At the RPBE ΔSCF on r2SCAN+rVV10 geometries level, a Cl atom (bonded to Si, and to Ru of the surface; one of 2 alike) of intact adsorbed SiHCl3 on clean RuAl(110) slab (coverage = 1.00/nm2) (remark: not checked against measurements; at best metastable, as a reacted form is lower) shows a core-level Cl 2p3/2 binding-energy shift (relative to Cl bonded to Si in gaseous SiHCl3, after adding the adsorbate-free surface's work function) of -1.34 eV.
At the r2SCAN ΔSCF on r2SCAN+rVV10 geometries level, a Cl atom (in Cl2In; bonded to In, and to Si of the surface) of reacted InCl3 (split into Cl2In (on Co and Si) and Cl (on Co and Si)) on clean Si-Co-Si trilayer-terminated CoSi$_{2}$(111) (coverage = 0.91/nm2) (remark: not checked against measurements; other products may be lower) shows a core-level Cl 2p3/2 binding-energy shift (relative to Cl bonded to In in gaseous InCl3, after adding the adsorbate-free surface's work function) of -2.02 eV, an initial-state part of the Cl 2p3/2 shift (relative to Cl bonded to In in gaseous InCl3, after adding the adsorbate-free surface's work function) of 0.58 eV and a final-state (screening) part of the Cl 2p3/2 shift (relative to Cl bonded to In in gaseous InCl3, after adding the adsorbate-free surface's work function) of -2.60 eV.
According to r2SCAN ΔSCF on r2SCAN+rVV10 geometries, a Cl atom (bonded to 3 Mo of the surface) of adsorbed atomic Cl on clean Mo(110) surface (coverage = 0.89/nm2) (remark: not checked against measurements) has a core-level Cl 2p3/2 binding-energy shift (relative to Cl bonded to H in gaseous HCl, after adding the adsorbate-free surface's work function) of -3.40 eV, an initial-state part of the Cl 2p3/2 shift (relative to Cl bonded to H in gaseous HCl, after adding the adsorbate-free surface's work function) of 0.96 eV and a final-state (screening) part of the Cl 2p3/2 shift (relative to Cl bonded to H in gaseous HCl, after adding the adsorbate-free surface's work function) of -4.36 eV.
At the RPBE ΔSCF on r2SCAN+rVV10 geometries level, a Cl atom (in Cl3Ti; bonded to Ti) of the adsorbed product of the step TiCl4 → TiCl3* + Cl* on clean Rh(111) surface (coverage = 1.01/nm2) (remark: not checked against measurements; the product may have lower forms) shows a core-level Cl 2p3/2 binding-energy shift (relative to Cl bonded to Ti in gaseous TiCl4, after adding the adsorbate-free surface's work function) of -2.93 eV.
According to PBEsol ΔSCF on r2SCAN+rVV10 geometries, a Cl atom (bonded to Si, and to Zn of the surface; accepting an H bond from O) of intact adsorbed SiCl4 on a-InGaZnO$_{4}$ functionalized with OH at 6.9 groups/nm² (coverage = 0.86/nm2) (remark: not checked against measurements; one small patch, and a learned potential made the glass; the surface is metastable, as it has a lower form; at best metastable, as a reacted form is lower) has a core-level Cl 2p3/2 binding-energy shift (relative to Cl bonded to Si in gaseous SiCl4) of -3.20 eV.
At the HSE06 ΔSCF on r2SCAN+rVV10 geometries level, a Cl atom (bonded to Si; accepting an H bond from O) of intact adsorbed Si(nPr)Cl3 on hydroxylated (-111) face of monoclinic-phase HfO$_{2}$ bearing 2.3 terminal and 2.3 bridging OH groups per square nanometer (coverage = 0.76/nm2) (remark: not checked against measurements; at best metastable, as a reacted form is lower) shows a core-level Cl 2p3/2 binding-energy shift (relative to Cl bonded to Si in gaseous Si(nPr)Cl3) of -2.10 eV.
At the r2SCAN ΔSCF on r2SCAN+rVV10 geometries level, a Cl atom (bonded to Al of the surface) of reacted HCl (split into Cl (on Al) and H (on O)) on a-Al$_{2}$O$_{3}$ functionalized with OH at 7.2 groups/nm² (coverage = 0.90/nm2) (remark: not checked against measurements; one small patch, and a learned potential made the glass; the surface is metastable, as it has a lower form; other products may be lower) shows a core-level Cl 2p3/2 binding-energy shift (relative to Cl bonded to H in gaseous HCl) of -3.29 eV, an initial-state part of the Cl 2p3/2 shift (relative to Cl bonded to H in gaseous HCl) of -1.48 eV and a final-state (screening) part of the Cl 2p3/2 shift (relative to Cl bonded to H in gaseous HCl) of -1.81 eV.
At the r2SCAN ΔSCF on r2SCAN+rVV10 geometries level, a Cl atom (bonded to Si of the surface) of reacted SiMe2Cl2 (split into C2H6ClSi (on Ni and Si) and Cl (on Si)) on bare NiSi (010) substrate (Pnma axes, b < a, c) (coverage = 0.89/nm2) (remark: not checked against measurements; the thin slab distorts; the surface is metastable, as it has a lower form; other products may be lower) shows a core-level Cl 2p3/2 binding-energy shift (relative to Cl bonded to Si in gaseous SiMe2Cl2, after adding the adsorbate-free surface's work function) of -2.31 eV, an initial-state part of the Cl 2p3/2 shift (relative to Cl bonded to Si in gaseous SiMe2Cl2, after adding the adsorbate-free surface's work function) of 0.36 eV and a final-state (screening) part of the Cl 2p3/2 shift (relative to Cl bonded to Si in gaseous SiMe2Cl2, after adding the adsorbate-free surface's work function) of -2.67 eV.
According to r2SCAN ΔSCF on r2SCAN+rVV10 geometries, a Cl atom (bonded to Hf) of intact adsorbed HfCl4 on bare Ir(111) (coverage 0.98 per nm²) (remark: not checked against measurements; a charge-transfer final state, so the main line may lie higher) has a core-level Cl 2p3/2 binding-energy shift (relative to Cl bonded to Hf in gaseous HfCl4, after adding the adsorbate-free surface's work function) of -2.39 eV and a final-state (screening) part of the Cl 2p3/2 shift (relative to Cl bonded to Hf in gaseous HfCl4, after adding the adsorbate-free surface's work function) of -1.90 eV.
At the RPBE ΔSCF on r2SCAN+rVV10 geometries level, a Cl atom (bonded to 3 Cu of the surface) of reacted SiCl4 (split into Cl3Si (on Cu) and Cl (on Cu)) on clean Cu(111) surface (coverage = 1.14/nm2) (remark: not checked against measurements; other products may be lower) shows a core-level Cl 2p3/2 binding-energy shift (relative to Cl bonded to Si in gaseous SiCl4, after adding the adsorbate-free surface's work function) of -3.62 eV.
According to RPBE ΔSCF on r2SCAN+rVV10 geometries, a Cl atom (bonded to 3 Pt of the surface) of the adsorbed product of the step MoO2Cl2 → MoO2Cl* + Cl* on clean Pt(111) surface (coverage = 0.94/nm2) (remark: not checked against measurements; the program warned about the relaxation's electronic state; the product may have lower forms) has a core-level Cl 2p3/2 binding-energy shift (relative to Cl bonded to Mo in gaseous MoO2Cl2, after adding the adsorbate-free surface's work function) of -2.40 eV.
At the r2SCAN ΔSCF on r2SCAN+rVV10 geometries level, a Cl atom (bonded to Mo, and to Ti of the surface; one of 2 alike) of intact adsorbed MoO2Cl2 on bare C54-TiSi2(001) (coverage 0.64 per nm²) (remark: not checked against measurements; the thin slab distorts; the surface is metastable, as it has a lower form; partly dissociated, with a bond stretched by over 18%; at best metastable, as a reacted form is lower) shows a core-level Cl 2p3/2 binding-energy shift (relative to Cl bonded to Mo in gaseous MoO2Cl2, after adding the adsorbate-free surface's work function) of -4.17 eV, an initial-state part of the Cl 2p3/2 shift (relative to Cl bonded to Mo in gaseous MoO2Cl2, after adding the adsorbate-free surface's work function) of -1.62 eV and a final-state (screening) part of the Cl 2p3/2 shift (relative to Cl bonded to Mo in gaseous MoO2Cl2, after adding the adsorbate-free surface's work function) of -2.55 eV.
According to PBEsol ΔSCF on r2SCAN+rVV10 geometries, a Cl atom (bonded to Si of the surface) of reacted Si(nPr)Cl3 (split into C3H7Cl2Si (on O) and Cl (on Si)) on dried amorphous SiO2, with strained, exposed Si and 1.4 free OH per nm² (coverage 0.69 per nm²) (remark: not checked against measurements; one small patch, and a learned potential made the glass; the surface is metastable, as it has a lower form; other products may be lower) has a core-level Cl 2p3/2 binding-energy shift (relative to Cl bonded to Si in gaseous Si(nPr)Cl3) of -0.10 eV.
At the r2SCAN ΔSCF on r2SCAN+rVV10 geometries level, a Cl atom (bonded to Si of the surface) of reacted AlMe2Cl (split into Al (on N), 2 × CH3 (on Si) and Cl (on Si)) on bare β-Si3N4(0001) (coverage 0.67 per nm²) (remark: not checked against measurements; the surface is metastable, as it has a lower form; other products may be lower) shows a core-level Cl 2p3/2 binding-energy shift (relative to Cl bonded to Al in gaseous AlMe2Cl) of -0.28 eV, an initial-state part of the Cl 2p3/2 shift (relative to Cl bonded to Al in gaseous AlMe2Cl) of 1.13 eV and a final-state (screening) part of the Cl 2p3/2 shift (relative to Cl bonded to Al in gaseous AlMe2Cl) of -1.41 eV.
At the r2SCAN ΔSCF on r2SCAN+rVV10 geometries level, a Cl atom (bonded to Ti of the surface) of adsorbed atomic Cl on clean TiN(100) slab (coverage = 0.86/nm2) (remark: not checked against measurements) shows a core-level Cl 2p3/2 binding-energy shift (relative to Cl bonded to H in gaseous HCl, after adding the adsorbate-free surface's work function) of -6.55 eV, an initial-state part of the Cl 2p3/2 shift (relative to Cl bonded to H in gaseous HCl, after adding the adsorbate-free surface's work function) of -2.98 eV and a final-state (screening) part of the Cl 2p3/2 shift (relative to Cl bonded to H in gaseous HCl, after adding the adsorbate-free surface's work function) of -3.57 eV.
At the PBEsol ΔSCF on r2SCAN+rVV10 geometries level, a Cl atom (no bond to the surface; accepting an H bond from N, accepting 2 H bonds from O) of reacted HCl (split into Cl (with no bond to the surface) and H (on O)) on (10-10)-oriented AlN whose outermost Al atoms each carry one OH and whose outermost N atoms each carry one H (coverage = 1.08/nm2) (remark: not checked against measurements; the surface is metastable, as it has a lower form; other products may be lower) shows a core-level Cl 2p3/2 binding-energy shift (relative to Cl bonded to H in gaseous HCl) of -4.71 eV.
According to RPBE ΔSCF on r2SCAN+rVV10 geometries, a Cl atom (bonded to 3 W of the surface; one of 2 alike) of reacted BCl3 (split into BCl (on W) and 2 × Cl (on W)) on clean W(110) surface (coverage = 0.88/nm2) (remark: not checked against measurements; other products may be lower) has a core-level Cl 2p3/2 binding-energy shift (relative to Cl bonded to B in gaseous BCl3, after adding the adsorbate-free surface's work function) of -2.49 eV.
At the RPBE ΔSCF on r2SCAN+rVV10 geometries level, a Cl atom (in Cl4Mo; bonded to Mo) of reacted MoCl5 (split into Cl4Mo (on Ru) and Cl (on Ru)) on Ru(0001)-(2×2) with 0.25 ML of O in hcp sites (coverage = 0.99/nm2) (remark: not checked against measurements; other products may be lower) shows a core-level Cl 2p3/2 binding-energy shift (relative to Cl bonded to H in gaseous HCl, after adding the adsorbate-free surface's work function) of -4.92 eV.
According to HSE06 ΔSCF on r2SCAN+rVV10 geometries, a Cl atom (in ClMoO2; bonded to Mo) of the adsorbed product of the step O-H* + MoO2Cl2 → O-MoO2Cl* + HCl on Si(100)-(2×1):H,OH with one of each on every dimer and all OH along the same edge of the row (coverage = 0.85/nm2) (remark: not checked against measurements; the product may have lower forms; less sure, as electrons probably drifted into a level that the hole pulls down) has a core-level Cl 2p3/2 binding-energy shift (relative to Cl bonded to Mo in gaseous MoO2Cl2) of -2.45 eV.
According to PBEsol ΔSCF on r2SCAN+rVV10 geometries, a Cl atom (in Cl3MoO; bonded to Mo, and to Al of the surface; Cl-Mo 2.42 Å, Cl-surface Al 2.39 Å; one of 2 alike) of reacted MoOCl4 (split into Cl3MoO (on Al and Ni) and Cl (on Al and Ni)) on bare NiAl(110) (coverage 1.08 per nm²) (remark: not checked against measurements; other products may be lower) has a core-level Cl 2p3/2 binding-energy shift (relative to Cl bonded to Mo in gaseous MoOCl4, after adding the adsorbate-free surface's work function) of -2.00 eV.
According to HSE06 ΔSCF on r2SCAN+rVV10 geometries, a Cl atom (in Cl3Hf; bonded to Hf) of the adsorbed product of the step HfCl4 → HfCl3* + Cl* on clean (101)-oriented anatase-type TiO$_{2}$ surface (coverage = 0.86/nm2) (remark: not checked against measurements; the product may have lower forms) has a core-level Cl 2p3/2 binding-energy shift (relative to Cl bonded to Hf in gaseous HfCl4) of -2.37 eV.
According to PBEsol ΔSCF on r2SCAN+rVV10 geometries, a Cl atom (in Cl2HSi; bonded to Si) of reacted SiHCl3 (split into Cl2HSi (on O and Zr) and Cl (on Zr)) on hydroxyl-covered monoclinic ZrO$_{2}$(-111) with a bridging OH density of 4.5 × 10¹⁴ cm⁻² (coverage = 0.75/nm2) (remark: not checked against measurements; other products may be lower) has a core-level Cl 2p3/2 binding-energy shift (relative to Cl bonded to Si in gaseous SiHCl3) of -3.41 eV.
According to PBEsol ΔSCF on r2SCAN+rVV10 geometries, a Cl atom (in CH3AlCl; bonded to Al) of reacted AlMe2Cl (split into CH3AlCl (on Ge) and CH3 (on Ge)) on bare (100)-oriented germanium surface with asymmetric dimers in a primitive (2×2) pattern (coverage = 0.78/nm2) (remark: not checked against measurements; other products may be lower) has a core-level Cl 2p3/2 binding-energy shift (relative to Cl bonded to Al in gaseous AlMe2Cl) of -2.11 eV.
At the PBEsol ΔSCF on r2SCAN+rVV10 geometries level, a Cl atom (in Cl3Mo; bonded to Mo, and to Co of the surface; one of 2 alike) of the adsorbed product of the step MoCl4* → MoCl3* + Cl* (earlier: MoCl5 dissociates at its bond to Cl) on clean Co(0001) surface (coverage = 1.19/nm2) (remark: not checked against measurements; the product may have lower forms) shows a core-level Cl 2p3/2 binding-energy shift (relative to Cl bonded to H in gaseous HCl, after adding the adsorbate-free surface's work function) of -3.67 eV.